Calculated properties

Q: What does r²SCAN give for IrFe3Ti4 (P4/mmm)?
A: The magnitude of the Fe spin magnetic moment with spin-orbit coupling is 1.50 μB and the net spin moment with SOC is 0.95 μB per formula unit.

Q: What does r²SCAN give for VCoIrGa (F-43m)?
A: The bulk modulus K is 230 GPa.

Q: What does r²SCAN give for Y2In3Ga2 (Cmmm)?
A: The absorption cross section per particle volume (C_abs/V) for a small sphere immersed in water, 400 to 700 nm is 16 μm²/μm³ and the absorption cross section per particle volume (C_abs/V) for a small sphere immersed in water, 700 to 1350 nm is 3.5 μm²/μm³.

Q: What does r²SCAN give for Al3RhSc2YSi2 (Amm2)?
A: The absorptive part of the interband relative permittivity at 0.5 eV is 23, the absorptive part of the interband relative permittivity at 0.75 eV is 10, the absorptive part of the interband relative permittivity at 1 eV is 19, the absorptive part of the interband relative permittivity at 1.25 eV is 22, the absorptive part of the interband relative permittivity at 1.5 eV is 22 and the absorptive part of the interband relative permittivity at 2 eV is 20.

Task: estimate the r²SCAN result for PtGaCrO6 (P42nm).
Answer: net spin moment 0.11 μB/atom

Task: estimate the r²SCAN result for W2RhPt (Pmm2).
Answer: reflectance at a wavelength of 450 nm 55 %, reflectance at a wavelength of 550 nm 54 %, reflectance at a wavelength of 633 nm 54 % and reflectance at a wavelength of 650 nm 55 %

Task: estimate the r²SCAN result for RaZnCm2S5 (I4/mcm).
Answer: ΔHf -2.00 eV atom⁻¹

Q: What does HSE06 give for FeAs4F18 (P21/c)?
A: The theoretical energy gap is 4.10 eV.

Task: estimate the r²SCAN result for PaNiNaSe3 (Cmcm).
Answer: nearest-neighbour bond length d(Ni–Se) 2.38 Å, nearest-neighbour bond length d(Pa–Se) 2.80 Å and nearest-neighbour bond length d(Na–Se) 3.07 Å

Task: estimate the r²SCAN result for InAuGeS3 (Cmcm).
Answer: crystallographic density Dx 6.16 g/cm3

Q: What does r²SCAN give for AlPdRuSc (Pmmm)?
A: The product of resistivity and electron mean free path along the least favourable axis is 37.4 ×10⁻¹⁶ Ω m².

Q: What does r²SCAN give for LiBrO4·H2O (C2/c)?
A: The hydrogen 1s occupation number per atom is 0.4, the band center ε_1s − E_VBM of occupied H states is -5.88 eV, the bromine 4p occupation number per atom is 1.7, the band center ε_4p − E_VBM of occupied Br states is -6.07 eV, the oxygen 2p occupation number per atom is 4.8 and the band center ε_2p − E_VBM of occupied O states is -2.10 eV.